Calculated properties

We ran the study of a defect (r2SCAN, against HSE06's band edges) on zinc in an interstitial position in O$_2$Zr [Pca2$_1$] and found that its formation energy of the defect with the Fermi level at mid-gap, under growth conditions that favour it is 2.66 eV and its interstitial formation energy at mid-gap (elemental reference) is 2.66 eV.
We ran the study of a defect (r2SCAN, against HSE06's band edges) on nickel in an interstitial position in ordered Ga$_{0.5}$Al$_{1.5}$O$_3$ [R$\bar{3}$] and found that its formation energy of the defect with the Fermi level at mid-gap, under growth conditions that favour it is 3.73 eV and its interstitial formation energy at mid-gap (elemental reference) is 3.73 eV.
We ran the study of a defect (r2SCAN+rVV10, against HSE06's band edges) on interstitial Cu in SbAs3Te6 [P21/m] and found that its formation energy of the defect with the Fermi level at mid-gap, under growth conditions that favour it is 0.23 eV and its interstitial formation energy at mid-gap (elemental reference) is 0.10 eV.
We ran the study of a defect (r2SCAN, against HSE06's band edges, with one trapped carrier's self-interaction removed) on Mg on Al's site in InAlN2 [Pmc21] and found that its formation energy of the defect with the Fermi level at mid-gap, under growth conditions that favour it is 0.97 eV.
We ran the study of a defect (r2SCAN+rVV10, against HSE06's band edges) on zinc in an interstitial position in Cd$_2$HgTe$_3$ [Cc] and found that its formation energy of the defect with the Fermi level at mid-gap, under growth conditions that favour it is 1.33 eV and its interstitial formation energy at mid-gap (elemental reference) is 0.58 eV.
We ran the study of a defect (r2SCAN, against HSE06's band edges) on interstitial F in AlSiCN [P3m1] and found that its formation energy of the defect with the Fermi level at mid-gap, under growth conditions that favour it is 3.52 eV and its interstitial formation energy at mid-gap (elemental reference) is -1.15 eV.
When nitrogen in an interstitial position in Rb$_2$S$_4$U [I4/mmm] is calculated with the study of a defect (r2SCAN+rVV10, against HSE06's band edges), the formation energy of the defect with the Fermi level at mid-gap, under growth conditions that favour it is 2.80 eV and the interstitial formation energy at mid-gap (elemental reference) is 1.77 eV.
We ran the study of a defect (r2SCAN+rVV10, against HSE06's band edges) on a ruthenium substitutional on copper in Cu$_2$Ga$_2$STe$_3$ [C2] and found that its formation energy of the defect with the Fermi level at mid-gap, under growth conditions that favour it is 2.56 eV.